{"formula": "PbKP", "sg": "P6₃mc", "case": "C substituting for P (C(P)), 25% C-doped", "xc": "PBEsol+SOC", "remark": "doubtful", "net spin moment of the cell [μB]": 0.218, "largest spin moment on one atom [μB]": 0.063, "largest orbital moment on one atom, in size [μB]": 0.001}
{"formula": "Chevrel-phase Mo₆EuSe₈", "case": "neutral vacancy on the Se sublattice (V(Se)) (3-fold site), simulation box of 30 atoms", "xc": "HSE06", "net spin moment of the cell [μB]": 13.98, "largest spin moment on one atom [μB]": 6.944}
{"formula": "NbTa₂K₃O₉", "sg": "Cmmm", "case": "neutral vacancy on the O sublattice (V(O)) (site 2 of 4), simulation box of 30 atoms", "xc": "r2SCAN+rVV10", "remark": "doubtful: the moment doesn't fit the electron count, so bands are partly filled on this k-mesh", "net spin moment of the cell [μB]": 1.333, "largest spin moment on one atom [μB]": 0.157}
{"formula": "zircon scandium orthovanadate", "case": "C substituting for O (C(O)), 1/24 substitution", "xc": "r2SCAN", "net spin moment of the cell [μB]": 2.001, "largest spin moment on one atom [μB]": 0.690}
{"formula": "AlInS₃", "case": "P substituting for S (P(S)) (site 1 of 3) in a sheet, 1/24 substitution", "xc": "r2SCAN", "net spin moment of the cell [μB]": 1, "largest spin moment on one atom [μB]": 0.489}
{"formula": "Ba2LaRuO6", "sg": "R-3", "case": "Y substituting for Ba, 1 in 6", "xc": "WC", "remark": "not the ground state", "net spin moment of the cell [μB]": 8, "largest spin moment on one atom [μB]": 1.755}
{"formula": "HMnOCl", "sg": "Cmc2₁", "case": "neutral vacancy on the Mn sublattice (V(Mn)), simulation box of 32 atoms", "xc": "r2SCAN+rVV10", "net spin moment of the cell [μB]": 5.001, "largest spin moment on one atom [μB]": 4.399}
{"formula": "ordered Mg₃In₀.₅Al₀.₅", "sg": "P4/mmm", "case": "Mn substituting for Mg (Mn(Mg)) (next to 4 In and 8 Mg), 1/24 substitution", "xc": "BLYP", "remark": "doubtful", "net spin moment of the cell [μB]": 3.168}
{"formula": "BaZrAs2O8", "sg": "C2/m", "case": "Y substituting for Ba, 1 in 4", "xc": "N12", "remark": "doubtful", "net spin moment of the cell [μB]": 0.233, "largest spin moment on one atom [μB]": 0.029}
{"formula": "Al₂In₂PAs₃", "sg": "P4̄m2", "case": "Ge substituting for P (Ge(P)), 1/4 substitution", "xc": "PBEsol", "remark": "doubtful", "net spin moment of the cell [μB]": 0.247, "largest spin moment on one atom [μB]": 0.053}
{"formula": "Zn₂BaB₂O₆", "sg": "P1̄", "case": "Ag substituting for Zn (Ag(Zn)), 1/6 substitution", "xc": "r2SCAN", "net spin moment of the cell [μB]": 1, "largest spin moment on one atom [μB]": 0.357}
{"formula": "Ge₃N₄ (trigermanium tetranitride)", "sg": "I4₁/amd", "case": "Bi substituting for Ge (Bi(Ge)) (4-fold site), 1/12 substitution", "xc": "r2SCAN", "remark": "doubtful", "net spin moment of the cell [μB]": 0.206, "largest spin moment on one atom [μB]": 0.036}
{"formula": "ZnBa₂O₃", "sg": "C2/c", "case": "Au substituting for Zn (Au(Zn)), 1/4 substitution", "xc": "r2SCAN", "net spin moment of the cell [μB]": 1, "largest spin moment on one atom [μB]": 0.364}
{"formula": "SnLiRbF₆", "sg": "P312", "case": "neutral vacancy on the F sublattice (V(F)), simulation box of 27 atoms", "xc": "N12", "net spin moment of the cell [μB]": 1, "largest spin moment on one atom [μB]": 0.344}
{"formula": "Ga6Al2P3As5", "sg": "Pm", "case": "neutral As vacancy (site 2 of 5), 32-atom cell", "xc": "r2SCAN", "remark": "doubtful: the moment doesn't fit the electron count, so bands are partly filled on this k-mesh", "net spin moment of the cell [μB]": 0.555, "largest spin moment on one atom [μB]": 0.112}
{"formula": "wolframite-type magnesium molybdate", "case": "Ga substituting for Mo (Ga(Mo)), 1/4 substitution", "xc": "rMS-RPBEl", "net spin moment of the cell [μB]": 3, "largest spin moment on one atom [μB]": 0.683}
{"formula": "Ba₂OTe", "sg": "P4/nmm", "case": "Sb substituting for Te (Sb(Te)), 25% Sb-doped", "xc": "PBEsol", "remark": "doubtful: the moment doesn't fit the electron count, so bands are partly filled on this k-mesh", "net spin moment of the cell [μB]": 0.750, "largest spin moment on one atom [μB]": 0.195}
{"formula": "InK₂CsCl₆", "sg": "R3", "case": "Se substituting for Cl (Se(Cl)) (site 1 of 2), 1/18 substitution", "xc": "r2SCAN", "net spin moment of the cell [μB]": 1, "largest spin moment on one atom [μB]": 0.655}
{"formula": "V₂OF₄", "sg": "P1̄", "case": "neutral vacancy on the F sublattice (v(F)) (3-fold site), simulation box of 28 atoms", "xc": "PBEsol+U", "net spin moment of the cell [μB]": 17, "largest spin moment on one atom [μB]": 2.570}
{"formula": "β-plumbic oxide", "sg": "P4₂/mnm", "case": "Mg substituting for Pb (Mg(Pb)), 1/8 substitution", "xc": "r2SCAN+rVV10", "net spin moment of the cell [μB]": 2, "largest spin moment on one atom [μB]": 0.284}
{"formula": "chalcopyrite CuBSe₂", "sg": "I4̄2d", "case": "Cr substituting for Cu (Cr(Cu)), 1/8 substitution", "xc": "BEEF-vdW", "net spin moment of the cell [μB]": 5.001, "largest spin moment on one atom [μB]": 3.915}
{"formula": "ilmenite-type ZnTiO3", "sg": "R-3", "case": "Ga substituting for Zn, 1 in 8", "xc": "DD-RSH-CAM", "net spin moment of the cell [μB]": 1, "largest spin moment on one atom [μB]": 0.125}
{"formula": "Al₂Mn₂LaC", "sg": "P4/mmm", "case": "neutral vacancy on the La sublattice (V(La)), simulation box of 24 atoms", "xc": "LDA", "remark": "doubtful", "net spin moment of the cell [μB]": 8.262}
{"formula": "La3NiInS7", "sg": "P63", "case": "Cl substituting for S (site 1 of 3), 1 in 14", "xc": "GAM", "remark": "not the ground state", "net spin moment of the cell [μB]": 3, "largest spin moment on one atom [μB]": 1.068}